DFT results

At the PBEsol level, LaBi (Fm-3m) shows a DOS within ~0.2 eV of EF of 0.152 states/eV per atom and an average Fermi velocity of 5.317 10⁵ m/s.